Computed values

[DFT-r2SCAN] Cu3GeSeS3 (Cm): imaginary part of the interband dielectric function at 3 eV = 3.4, imaginary part of the interband dielectric function at 5 eV = 6.6
[DFT-r2SCAN] TiNiZn2 (F-43m, cubic): imaginary part of the interband dielectric function at 0.5 eV = 0.20, imaginary part of the interband dielectric function at 0.75 eV = 26, imaginary part of the interband dielectric function at 1 eV = 61, imaginary part of the interband dielectric function at 1.25 eV = 42, imaginary part of the interband dielectric function at 1.5 eV = 25, imaginary part of the interband dielectric function at 2 eV = 16
[DFT-r2SCAN] Ti4InGeC2 (P-6m2): imaginary part of the interband dielectric function at 0.5 eV = 32, imaginary part of the interband dielectric function at 0.75 eV = 35, imaginary part of the interband dielectric function at 1 eV = 33, imaginary part of the interband dielectric function at 1.25 eV = 28, imaginary part of the interband dielectric function at 1.5 eV = 24, imaginary part of the interband dielectric function at 2 eV = 19
[DFT-r2SCAN] ScHf4Zr3N8 (R-3m, rhombohedral): imaginary part of the interband dielectric function at 3 eV = 0.67, imaginary part of the interband dielectric function at 5 eV = 3.1
[DFT-r2SCAN] La2AgZn (Pmm2, orthorhombic): imaginary part of the interband dielectric function at 3 eV = 8.2, imaginary part of the interband dielectric function at 5 eV = 5.1
[DFT-r2SCAN] Zr3NiRhAuAl3 (P-6, hexagonal): imaginary part of the interband dielectric function at 3 eV = 17, imaginary part of the interband dielectric function at 5 eV = 9.4
[DFT-r2SCAN] SrPtGa3 (Cmcm, orthorhombic): imaginary part of the interband dielectric function at 3 eV = 11, imaginary part of the interband dielectric function at 5 eV = 6.5
[DFT-r2SCAN] Ta2W (P-3m1, trigonal): imaginary part of the interband dielectric function at 0.5 eV = 53, imaginary part of the interband dielectric function at 0.75 eV = 50, imaginary part of the interband dielectric function at 1 eV = 28, imaginary part of the interband dielectric function at 1.25 eV = 16, imaginary part of the interband dielectric function at 1.5 eV = 14, imaginary part of the interband dielectric function at 2 eV = 18